r²SCAN+rVV10 gives initially bare Nb(110), after adsorbing 1.1 N per nm² (0.92 nm² cell) a mean Bader charge per added nitrogen atom bonded to 5 Nb of -1.65 e and an average N-Nb distance for added N with 5 bonded Nb neighbors of 2.177 Å.